First-principles data

compound & symmetry & functional & net spin moment [μ_B/atom] \\
\hline
rhombohedral Cr$_{3}$FeO$_{6}$ & R3 & PBE & 0.2 \\